Computed values

monoclinic AlGaTeSSe (Pc), +1.12% shear, axes [100] and [010] / GGA-PBEsol / hole mass (harmonic mean over directions) 0.498 m_e / energy relative to the unstrained cell 0.244 meV/atom / shear stress 0.259 GPa
rhombohedral YInSe3 (R3m) / r²SCAN+D3(BJ) / hole mass (harmonic mean over directions) 0.559 m_e / shear modulus (Hill average) 18.70 GPa / Young's modulus (Hill average) 47.67 GPa / elastic constant C11 81.48 GPa / elastic constant C12 27.67 GPa